H-covered InN(0001), reaction GaCH3(g) → GaCH3* (adsorption of a growth species), H on three top atoms in four, 1.30 nm² cell by RPBE//r2SCAN+rVV10 (remark: not checked against measurements) → adsorption energy (negative if bound) -1.65 eV
AlMe3 adsorbed on amorphous SiO2 with 2.1 OSiMe3 and 2.1 OH per nm², coverage 0.69 per nm², intact by ωB97M-V//r2SCAN+rVV10 (remark: not checked against measurements; distant slab atoms move, so it may depend on the cell's size; one small patch, and a learned potential made the glass; the surface is metastable, as it has a lower form) → adsorption energy (against half a free Al2Me6 molecule) -0.68 eV
atomic Si on the ferromagnetic Co(0001) surface, 2.1 silicon atoms per square nanometre, energetically most favourable site by r2SCAN+rVV10 on rescaled rev-vdW-DF2 geometries (remark: the same calculation in rev-vdW-DF2 missed its lab check on pure metals) → adsorption energy (Si taken from solid Si, negative if exothermic) -0.02 eV
AlMe2Cl adsorbed on Ge(100)-(2×1), with one OH and one H on each dimer, and every OH on the same side of the row, coverage 0.78 per nm², intact by rev-vdW-DF2//r2SCAN+rVV10 (remark: not checked against measurements) → adsorption energy (against half a free [AlMe2Cl]2 molecule) -1.12 eV
AlCl3 adsorbed on GaN(0001), with H on three in four of the top Ga atoms, molecular adsorption, coverage 0.95 nm⁻² by rev-vdW-DF2//r2SCAN+rVV10 (remark: not checked against measurements; partly dissociated, with a bond stretched by over 18%; the slab has an unscreened polarization field; a bond of the surface opens) → adsorption energy (against half a free Al2Cl6 molecule) -1.37 eV
H_ad on the (110) face of W, 1.8 hydrogen atoms per square nanometre, energetically most favourable site by rev-vdW-DF2 (remark: this method missed its lab check on pure metals) → adsorption energy (H taken from gaseous ½ H2, negative if exothermic) -0.73 eV
surface-bound S atom on a slab of NiAl(110) with Al and Ni in the top layer, 1.4 sulfur atoms per square nanometre, energetically most favourable site by BEEF-vdW on rescaled rev-vdW-DF2 geometries (remark: the same calculation in rev-vdW-DF2 missed its lab check on pure metals) → adsorption energy (S taken from gaseous H2S minus H2, negative if exothermic) -1.52 eV
one Ar atom interacting with a free-standing 1H-MoS2 monolayer containing one V_S on its top face by r2SCAN+rVV10 (remark: r2SCAN+rVV10 missed its lab check on the few such cases measured) → adsorption energy (in its physisorption well on the upper side, negative if bound) -0.151 eV